Relaxed structures from a DFT study of the recoil ejection of Cu from the surface of initially bare Cu(111), then modified (added O: 6.1 per nm²)

They can include metastable forms, forms that only their symmetry keeps from distorting, and reference structures, such as a clean host or a free molecule. Many lattices were held, and may come from another functional. Learned potentials proposed many of the starting structures, and made any amorphous part.

A slab (60 Cu and 4 O atoms), relaxed in r2SCAN with the first 24 atoms held:
64
Lattice="8.7209 0 0 -4.3605 7.5525 0 0 0 23.4" pbc="T T F"
Cu 2.907 0 2
Cu 7.267 0 2
Cu 0.727 1.259 2
Cu 5.087 1.259 2
Cu -1.454 2.518 2
Cu 2.907 2.518 2
Cu 0.727 3.776 2
Cu 5.087 3.776 2
Cu -1.454 5.035 2
Cu 2.907 5.035 2
Cu -3.634 6.294 2
Cu 0.727 6.294 2
Cu 1.454 0 4.056
Cu 5.814 0 4.056
Cu -0.727 1.259 4.056
Cu 3.634 1.259 4.056
Cu 1.453 2.518 4.056
Cu 5.814 2.518 4.056
Cu -0.727 3.776 4.056
Cu 3.634 3.776 4.056
Cu -2.907 5.035 4.056
Cu 1.453 5.035 4.056
Cu -0.727 6.294 4.056
Cu 3.634 6.294 4.056
Cu 2.181 1.255 6.131
Cu 6.538 1.255 6.132
Cu -0.004 2.511 6.132
Cu 4.359 2.514 6.135
Cu 2.179 3.772 6.132
Cu 6.537 3.775 6.131
Cu -0.003 5.032 6.132
Cu 4.361 5.031 6.131
Cu -2.182 6.291 6.135
Cu 2.177 6.288 6.132
Cu 4.359 7.548 6.132
Cu -0.004 7.551 6.131
Cu 5.085 1.242 8.194
Cu 0.734 1.25 8.211
Cu 2.893 2.507 8.194
Cu 7.257 2.52 8.211
Cu 0.723 3.77 8.185
Cu 5.079 3.763 8.202
Cu -1.456 5.018 8.195
Cu 2.914 5.027 8.211
Cu 0.716 6.296 8.212
Cu 5.074 6.283 8.194
Cu -1.461 7.539 8.202
Cu 2.903 7.546 8.185
Cu 3.594 1.191 10.229
Cu -0.725 1.263 10.247
Cu 1.455 5.039 10.247
Cu 5.774 4.967 10.229
Cu 1.42 0.018 10.299
Cu 1.451 2.464 10.304
Cu 5.845 2.498 10.298
Cu -0.773 3.748 10.304
Cu 3.6 3.794 10.298
Cu 3.631 6.24 10.304
Cu -0.696 6.274 10.299
Cu 1.408 7.524 10.304
O 7.269 0.004 11.424
O 4.327 2.461 11.384
O 0.728 3.78 11.424
O -2.214 6.238 11.385
